Simulation summary

| Crystal | Symmetry | Method | Average distance from the Ni site to its 8 nearest neighbors [angstrom] |
|---|---|---|---|
| Ta₅Ni | C2/m, no. 12 | DFT-r2SCAN | 2.759 |